{"formula": "hafnium aluminum zirconium oxide glass (Hf₀.₆₁Al₀.₂₇Zr₀.₁₂O₁.₈₆₅)", "xc": "r2SCAN+rVV10", "remark": "a learned potential made the glass", "density [g/cm³]": 7.756, "Young's modulus [GPa]": 155, "mean coordination of the cations": 6.04, "mean bond length [Å]": 2.054, "formation energy [eV/atom]": -3.59}
{"formula": "tin gallium zinc oxide glass (Sn₀.₇₅Ga₀.₂Zn₀.₀₅O₁.₈₅)", "xc": "r2SCAN+rVV10", "remark": "a learned potential made the glass", "density [g/cm³]": 6.385, "Young's modulus [GPa]": 131, "mean coordination of the cations": 5.61, "mean bond length [Å]": 2.038, "formation energy [eV/atom]": -1.78}
{"formula": "Te-Se-Ge glass (19 at.% Se and 14 at.% Ge, balance Te)", "xc": "r2SCAN+rVV10", "remark": "a learned potential made the glass", "density [g/cm³]": 5.279, "Young's modulus [GPa]": 18.1, "mean coordination": 2.38, "mean bond length [Å]": 2.654, "formation energy [eV/atom]": 0.0306}
{"formula": "Te-Ge-Ga glass (37 at.% Ge and 6 at.% Ga, balance Te)", "xc": "r2SCAN+rVV10", "remark": "a learned potential made the glass", "density [g/cm³]": 5.498, "Young's modulus [GPa]": 26.5, "mean coordination": 2.96, "mean bond length [Å]": 2.709, "formation energy [eV/atom]": 0.00734}
{"formula": "amorphous Fe56Ti20Co14Nb10", "xc": "r²SCAN", "remark": "a learned potential made the glass", "density [g/cm³]": 7.305, "mean coordination": 12.7, "mean bond length [Å]": 2.677, "formation energy [eV/atom]": 0.0342}
{"formula": "amorphous Si62Na31Ti7 oxide", "xc": "r2SCAN+rVV10", "remark": "a learned potential made the glass", "density [g/cm³]": 2.445, "Young's modulus [GPa]": 55.7, "mean coordination of the cations": 4.41, "mean bond length [Å]": 1.933, "formation energy [eV/atom]": -2.85}
{"formula": "zirconium magnesium oxide glass (Zr₀.₅₂Mg₀.₄₈O₁.₅₂)", "xc": "r2SCAN+rVV10", "remark": "a learned potential made the glass", "density [g/cm³]": 4.611, "Young's modulus [GPa]": 136, "mean coordination of the cations": 5.68, "mean bond length [Å]": 2.087, "formation energy [eV/atom]": -3.37}
{"formula": "tantalum lanthanum oxide glass (Ta₀.₅₉La₀.₄₁O₂.₀₉)", "xc": "r2SCAN+rVV10", "remark": "a learned potential made the glass", "density [g/cm³]": 7.337, "Young's modulus [GPa]": 87.7, "mean coordination of the cations": 6.47, "mean bond length [Å]": 2.224, "formation energy [eV/atom]": -3.38}
{"formula": "amorphous Si59Zr19B16P6 oxide", "xc": "r2SCAN+rVV10", "remark": "a learned potential made the glass", "density [g/cm³]": 2.710, "Young's modulus [GPa]": 56.5, "mean coordination of the cations": 4.13, "mean bond length [Å]": 1.692, "formation energy [eV/atom]": -2.97}
{"formula": "AlHfSiON glass (34 at.% Al, 5 at.% Hf, 2.5 at.% Si, 43.9 at.% O and 14.6 at.% N)", "xc": "r2SCAN+rVV10", "remark": "a learned potential made the glass", "density [g/cm³]": 4.160, "Young's modulus [GPa]": 172, "mean coordination of the cations": 4.52, "mean bond length [Å]": 1.867, "formation energy [eV/atom]": -2.74}
{"formula": "indium gallium tungsten oxide glass (In₀.₅₆Ga₀.₂₉W₀.₁₅O₁.₇₂₅)", "xc": "r2SCAN+rVV10", "remark": "a learned potential made the glass", "density [g/cm³]": 6.417, "Young's modulus [GPa]": 97.6, "mean coordination of the cations": 5.24, "mean bond length [Å]": 2.039, "formation energy [eV/atom]": -1.94}
{"formula": "amorphous Si61B29Na10 oxide", "xc": "r2SCAN+rVV10", "remark": "a learned potential made the glass", "density [g/cm³]": 2.152, "Young's modulus [GPa]": 46.8, "mean coordination of the cations": 3.88, "mean bond length [Å]": 1.680, "formation energy [eV/atom]": -2.81}